Computed values

When a neutral Li interstitial in UOSe [P4/nmm] (supercell size: 24 atoms, reference: pure elements) is calculated with SevenNet-0 (machine-learned potential), the E_f is 0.16 eV.

When a neutral O vacancy defect (site 4 of 4) in TeSO₄ [Cc] (supercell size: 24 atoms, reference: pure elements) is calculated with SevenNet-0 (machine-learned potential), the E_f is 2.79 eV.

When a neutral Sn-on-Au antisite (site 3 of 4) in SnAg₂Au₉ [P4/mmm] (supercell size: 24 atoms, reference: pure elements) is calculated with r²SCAN+SOC (remark: doubtful), the E_f is 0.01 eV.

When a neutral Sc-on-Al antisite in Al₃Ga₂PtSc₃ [P-62m] (supercell size: 27 atoms, reference: pure elements) is calculated with HSE06 (remark: doubtful: it includes the strain energy of another functional's geometry), the E_f is 1.18 eV.

We ran LDA on a neutral Sn vacancy defect (site 3 of 4) in Sn₉Y₂Sr [P4/mmm] (supercell size: 24 atoms, reference: pure elements) (remark: doubtful: it includes the strain energy of another functional's geometry) and found that its E_f is 1.10 eV.

When a neutral Ge-on-Si antisite in Ge₂Si [C222₁] (24-site supercell, μ_Ge at the Ge-rich limit) is calculated with PET-MAD-S 1.6 (machine-learned potential), the E_f is 0.61 eV.

When a neutral Si vacancy defect (10-fold site) in Ni₃CoGe₂Si₂ [Amm2] (supercell size: 32 atoms, reference: pure elements) is calculated with PBEsol, the E_f is 2.42 eV.

We ran r²SCAN on a neutral Ca-on-Mg antisite in CaMg2Cu2 [I4/mmm] (25-atom cell, from the pure elements) and found that its E_f is 0.44 eV.